| compound | space group | system | theory | theoretical band-gap energy [eV] | experimental value |
|---|---|---|---|---|---|
| Y4SiO8 | C2/m | at 1.5 GPa | revTPSS | 3.6 | - |
| GaAl2In9Te3Se9 | P31m, #157 | - | B3LYP | 1.5 | - |
| Cd5Se2Te3 | I-4m2 | at 1 GPa | hybrid DFT (HSE06) | 1.3 | CdSe0.4Te0.6 (alloy) at ambient pressure: band gap = 1.32 eV (minimum of gap versus composition) |
| TaWGeSi3 | P4mm, #99 | - | DFT-PBEsol | 0.0 | - |
| Ge2SiN4 | Pm, #6 | - | HSE06@PBE | 4.5 | - |
| BaCaTi2O6 | P4/mmm | +6.75% shear strain between [110] and [001] | DFT-PBEsol | 1.6 | - |
| Ti4N4SO | Cm | +2.25% shear strain between [001] and [010] | DFT-PBEsol | 1.8 | - |
| La2Se2HI | Pmm2, #25 | biaxially strained by +2% in the (100) plane | GW (G0W0 from PBE) | 0.9 | - |